First-principles data

1. Ta5Nb2(001) surface (I4/mmm, tetragonal), 11.5 Å slab: PBEsol+DMFT largest lasting moment of a d shell in the paramagnet 0.201 μB, largest instantaneous moment of a d shell 1.814 μB, mass enhancement of the quasiparticles 1.068
2. BeZnSiGeAs4 (C2, monoclinic): r2SCANh calculated band gap 1.48 eV
3. CoCuInBi(010) surface (Pmc2_1, orthorhombic), 11.0 Å slab: PET-OMat-S (machine-learned potential) surface energy 0.45 J/m2
4. Rb4O8I3Cl (Imm2): MACE-MPA-0 (machine-learned potential) transverse speed of sound in a polycrystal 1.506 km/s, elastic Debye temperature 175.8 K
5. AgInGeSe4 (I-4, tetragonal), neutral silver vacancy, 35 atoms per supercell, pure elements as reference: r2SCAN+D3(BJ)-ATM formation energy 1.30 eV
6. Fe8Si (I4/mmm, tetragonal): DFT (r2SCAN) (remark: doubtful: it relaxed to a cell whose proportions differ from the given one's by over 8%) density of states within about 0.2 eV of the Fermi level 0.612 states/eV per atom, spin polarisation near the Fermi level -42.50 %, largest spin moment on one atom 2.774 μB
7. Au3Ag4In2 (C2/m, monoclinic): DFT (r2SCAN) density of states within about 0.2 eV of the Fermi level 0.291 states/eV per atom
8. Zr3NO (R-3, rhombohedral): MACE-MPA-0 (machine-learned potential) bulk modulus 188 GPa
9. Hf5Te8 (C2/m): MACE-MPA-0 (machine-learned potential) volume 29.0 Å³/atom
10. Ti2TaIr (P4/mmm, tetragonal): DFT (r2SCAN) density of states within about 0.2 eV of the Fermi level 0.797 states/eV per atom, mean Fermi velocity 3.845 10⁵ m/s
11. ordered Y3Sc0.5Ga0.5N4 (R-3m, rhombohedral), neutral yttrium vacancy (site 3 of 3), 48 atoms per supercell: DFT (r2SCAN) mean outward shift of the defect site's first shell of neighbours 0.187 Å, largest shift of a host atom 0.197 Å
12. Sc2BiTe(11-20) surface (R-3m, rhombohedral), 4.2 Å slab: DFT (r2SCAN) surface energy 0.71 J/m2
13. Y8CN3 (R-3m, rhombohedral): r2SCAN+SOC density of states within about 0.4 eV of the Fermi level 0.679 states/eV per atom
14. ZrPtZn (P-62m, hexagonal): DFT (r2SCAN) density of states within about 0.4 eV of the Fermi level 0.602 states/eV per atom, shear modulus (Hill average) 52.44 GPa, Young's modulus (Hill average) 141.8 GPa, elastic constant C11 236.5 GPa, elastic constant C12 128.5 GPa, elastic constant C13 136.4 GPa
15. NaLi2MoF6 (R-3, rhombohedral), oxygen dopant on a fluorine site, 1-in-24 replacement: r2SCAN+D3(BJ) net spin moment of the cell 11 μB, largest spin moment on one atom 1.982 μB
16. fcc Rh, neutral interstitial hydrogen atom, 27 atoms per supercell: DFT (r2SCAN) largest shift of a host atom 0.038 Å